Computed values

Within rev-vdW-DF2, S_Si in NiSi2(111) (Si termination, depth 3.0 Å) (remark: this method missed its lab check on pure metals) is found to have a formation energy of substitutional S on the Si site relative to H2S(g) − H2(g) and Si(s) of 1.11 eV and an E_seg (vs. equivalent site 4.6 Å deep, negative when this site is preferred) of 0.06 eV.
Within RPBE on rescaled rev-vdW-DF2 geometries, S in place of one Si atom 4.1 Å below the Si-terminated NbSi2(10-12) surface (remark: the same calculation in rev-vdW-DF2 missed its lab check on pure metals) is found to have a formation energy of substitutional S on the Si site relative to H2S(g) − H2(g) and Si(s) of 0.93 eV.
Within rev-vdW-DF2, germanium incorporated at one Si lattice site 2.5 Å beneath the Si-terminated (112) surface of MoSi2 (tetragonal) (remark: this method missed its lab check on pure metals) is found to have an energy to replace one silicon atom with germanium using the elemental solids as reservoirs of 0.70 eV and an E_seg (vs. equivalent site 4.4 Å deep, negative when this site is preferred) of 0.12 eV.
a substitutional O atom in the top layer of Al(111) (O moves off-site on relaxation) was studied in rev-vdW-DF2 (remark: this method missed its lab check on pure metals; metastable, as the impurity lies lower away from the site), where its formation energy of substitutional O on the Al site relative to H2O(g) − H2(g) and Al(s) equals -1.11 eV and its E_seg (vs. equivalent site 4.7 Å deep, negative when this site is preferred) equals -0.34 eV.
a substitutional Sb atom in the top layer of Pd(100) was studied in RPBE on rescaled rev-vdW-DF2 geometries (remark: the same calculation in rev-vdW-DF2 missed its lab check on pure metals), where its ΔE_sub (Sb from SbH3(g) − 3/2 H2(g), Pd to Pd(s)) equals -3.36 eV and its E_seg (vs. equivalent site 3.9 Å deep, negative when this site is preferred) equals -0.42 eV.
Within r²SCAN+rVV10 on rescaled rev-vdW-DF2 geometries, a single Ta-for-Al substitution 2.2 Å under the mixed Al–Ir termination of IrAl(110) (remark: the same calculation in rev-vdW-DF2 missed its lab check on pure metals) is found to have an energy to replace one aluminum atom with tantalum using the elemental solids as reservoirs of 0.75 eV and an E_seg (vs. equivalent site 4.4 Å deep, negative when this site is preferred) of -0.73 eV.
Within BEEF-vdW on rescaled rev-vdW-DF2 geometries, Cu in place of one Ir atom 0.6 Å below the Si-terminated IrSi(011) surface (axes b < a < c) (remark: the same calculation in rev-vdW-DF2 missed its lab check on pure metals) is found to have an energy to replace one iridium atom with copper using the elemental solids as reservoirs of 0.71 eV and an E_seg (vs. equivalent site 3.5 Å deep, negative when this site is preferred) of -0.11 eV.
one iodine atom replacing silicon 4.2 Å into CsCl-type RuSi from the (110) facet terminated by ruthenium and silicon was studied in r²SCAN+rVV10 on rescaled rev-vdW-DF2 geometries (remark: the same calculation in rev-vdW-DF2 missed its lab check on pure metals), where its incorporation energy of I in place of Si (I supplied by gaseous HI minus ½ H2, displaced atom going to crystalline Si) equals 5.80 eV.